Computed values

* Sr2NbN3 (space group C2/c), (001) surface, 18.7 Å film: HSE06 γ_surf 0.90 J m⁻²
* Mg2Sc3Cu(1 1 0) (space group P4/mmm, No. 123), 4.6 Å film: PBEsol γ_surf 1.16 J m⁻²
* LaLuO3 (space group P63/mmc), (11-20) surface, 7.6 Å film: TM (remark: doubtful: it includes the strain energy of another functional's geometry) γ_surf 1.21 J m⁻²
* Mg2Zn2Se3Te(0 1 0) (space group Cm, No. 8), 8.3 Å film: r²SCAN+D3(BJ) γ_surf 0.55 J m⁻²
* Fe2Ir(0 0 1) (space group Cmcm, No. 63), 10.1 Å film: PBEsol (remark: not the ground state; doubtful) γ_surf 2.67 J m⁻²
* copper aluminum selenide (CuAlSe2) (space group R3m, No. 160), (11-20) facet, 7.9 Å film: HSE06 (remark: doubtful: it includes the strain energy of another functional's geometry) γ_surf 0.22 J m⁻²
* Cs2CaCl2I2 (space group I4/mmm), (100) surface, 13.5 Å film: HSE03 (remark: doubtful: it includes the strain energy of another functional's geometry) γ_surf 0.17 J m⁻²
* CaZrP2(11-20) (space group R3m, No. 160), 3.8 Å film: LDA (remark: doubtful: it includes the strain energy of another functional's geometry) γ_surf 1.09 J m⁻²
* Ba2LaAg6(10-10) (space group P6/mmm, No. 191), 14.4 Å film: HSE06 (remark: doubtful: it includes the strain energy of another functional's geometry) γ_surf 0.61 J m⁻²
* PbCd3S4 (space group Cm), (010) surface, 8.4 Å film: HSE06 γ_surf 0.27 J m⁻²
* LuPb2(1 1 0) (space group I4/mmm, No. 139), 10.9 Å film: PBEsol γ_surf 0.70 J m⁻²
* Ca3PdIn3Ge2 (space group P-62m), (10-10) surface, 6.3 Å film: PET-OMat-S (machine-learned potential) γ_surf 0.82 J m⁻²